Computed values

Crystal & Symmetry & System & Functional & Remark & Vacuum work function [eV] \\
\hline
PtPd2Au & R-3m & (10-10) surface, 8.0 Å film & HSE & - & 5.25 \\
PdTaF₆ & - & O incorporated on the F sublattice (O_F) (site 1 of 2) in a sheet, 1 in 24 & GGA-PBEsol & - & 6.19 \\
IrCo2Pt & R-3m & (11-20) surface, 6.6 Å film & SOGGA & - & 4.72 \\
Rh₂Pt (100) surface & I4/mmm & 8.1 Å film & GGA-PBEsol & - & 4.99 \\
RhCo₂ (100) surface & P4/nmm & 3.9 Å film & optPBE-vdW & - & 4.70 \\
Ta₄Co₅ (100) surface & I4/mmm & 8.0 Å film & r²SCAN & - & 3.94 \\
WCrB₂ (110) surface & I4₁md & 4.3 Å film & HISS & - & 4.70 \\
Ta2NbWC4 & R3m & (11-20) surface, 6.2 Å film & r²SCAN & - & 4.21 \\
Ti₃Nb₃Ge₂Si (101̄0) surface & P6̄2m & 17.7 Å film & LDA & - & 4.36 \\
V₅Mo₃ (110) surface & P4/mmm & 8.5 Å film & r²SCAN & - & 4.68 \\
Zr₂Co₃Si₄ (110) surface & Cmce & 4.8 Å film & LDA & - & 4.72 \\
TaWMo₂ & - & slab model of the (010) surface, about 9 Å thick (on the ordered crystal's own axes), with Nb for the outermost Mo & HISS+SOC & - & 4.91 \\
Pt₂PdNi₆ (100) surface & P4₂/mnm & 11.5 Å film & optPBE-vdW & - & 5.00 \\
Zr₂NiCu (001) surface & P2₁/m & 11.9 Å film & vdW-DF3-opt1 & - & 3.35 \\
Hf₈Sn (101) surface & I4/mmm & 7.8 Å film & LDA & - & 3.79 \\
NiS₂ & - & Ir incorporated on the Ni sublattice (Ir_Ni) in a sheet, 1 in 8 & HSE & - & 5.68 \\
La₃CoGa₃Sn₂ (101̄0) surface & P6̄2m & 12.8 Å film & r²SCAN & - & 3.04 \\
KRhSe₂ (112̄0) surface & R3m & 3.8 Å film & mBEEF & doubtful & 3.87 \\
La3Sb & Pm-3m & (111) surface, 8.5 Å film & r²SCAN+SOC & - & 2.85 \\
TaNb₂C₃ (100) surface & P4/nmm & 6.3 Å film & r²SCAN & - & 3.99 \\
Sc₅AsTe₅ (100) surface & C2/m & 6.0 Å film & LDA & - & 4.24 \\
TaWN (101̄0) surface & P31m & 18.0 Å film & GGA-PBEsol & - & 4.28 \\
CaLa₂P & - & slab model of the (112̄0) surface, about 8 Å thick (on the ordered crystal's own axes) & HSE12s+SOC & doubtful: this k-mesh is coarse for a metal & 2.79 \\
LuSn₂ (001) surface & Cmcm & 10.6 Å film & GGA-PBEsol & - & 4.00 \\
Zr₂TiNb₂N₅ (110) surface & I4mm & 6.6 Å film & r²SCAN & doubtful: the cell's symmetry or starting geometry may have kept it from a lower structure & 2.43 \\
HfCo₄As₂ (100) surface & P4₂/mnm & 3.5 Å film & GGA-PBEsol & - & 4.68 \\
rock-salt YS (001) surface & Fm3̄m & 8.2 Å film & HSE & doubtful & 2.11 \\
ScMoB₂ (010) surface & Amm2 & 4.9 Å film & r²SCAN & - & 3.58 \\
La₃In₂Ga₂ (010) surface & C2/m & 10.4 Å film & r²SCAN & - & 3.03 \\
YPtSn (101̄0) surface & P6̄2m & 6.4 Å film & GGA-PBEsol & - & 3.44 \\
Mg₈Pt₂Ni (110) surface & C2/m & 4.3 Å film & WC & - & 2.43 \\
B2 ScZn & Pm-3m & (110) surface, 14.0 Å film & r²SCAN & - & 3.91 \\